Simulation summary

formula & space group & method & DOS within ~0.2 eV of E$_F$ [states/eV per atom] \\
\hline
tetragonal Ti$_8$Cr & I4/mmm & r2SCAN & 1.749 \\